At the PBEsol on HSE06 geometries level, Al-site vanadium in wurtzite AlN [P6₃mc] (charge -1, spin 3/2, about C1 symmetry, nucleus: Al with 4 N at 1.83 to 1.91 Å, 3.12 Å from the atom with the most spin) (remark: the isotropic part lacks core polarization) shows a ²⁷Al isotropic hyperfine coupling constant of 10.7 MHz and a ²⁷Al dipolar hyperfine coupling b (A∥ = a_iso + 2b) of 0.45 MHz.
At the DD-PBE0 on HSE06 geometries level, Ca on Al's site next to Mg on Al's site in alpha-Al2O3 [R-3c] (charge -1, spin 1/2, about C1 symmetry, nucleus: Al with 6 O at 1.85 to 1.98 Å, 2.8 Å from the atom with the most spin) (remark: the isotropic part lacks core polarization) shows a ²⁷Al isotropic hyperfine coupling constant of -11.8 MHz and a ²⁷Al dipolar hyperfine coupling b (A∥ = a_iso + 2b) of 0.71 MHz.